{"formula": "monoclinic BiLa2H3", "sg": "C2/m, no. 12", "xc": "r2SCAN shifted to the HSE06 gap", "refractive index extrapolated to infinite wavelength": 3.56, "ion-clamped dielectric constant": 12.7, "refractive index n (λ = 589 nm)": 3.97, "Δn(λ → ∞)": 0.132, "double refraction for 589 nm light": 1.575, "direct absorption edge (α = 1 μm⁻¹) [eV]": 1.12}
{"formula": "hexagonal ZrTeS", "sg": "P63mc, no. 186", "xc": "r2SCAN+rVV10", "real part of the dielectric constant at a wavelength of 633 nm": 0.44, "Im(ε) at 633 nm": 9.2}
{"formula": "orthorhombic calcium titanium oxide (CaTiO3)", "sg": "Cmcm, no. 63", "xc": "GW (G₀W₀@r2SCAN)", "calculated direct band gap [eV]": 3.99, "Z_VBM": 0.74, "QP weight at the CBM": 0.75, "measured": "CaTiO3 (orthorhombic perovskite, Pnma): smallest direct gap = 3.5 eV (Gamma-Gamma, approximate)"}
{"formula": "hexagonal Ag3F4", "sg": "P63/m, no. 176", "xc": "r²SCAN", "average volume of silver atoms by Bader partitioning [Å3]": 17.7, "average volume of fluorine atoms by Bader partitioning [Å3]": 13.3}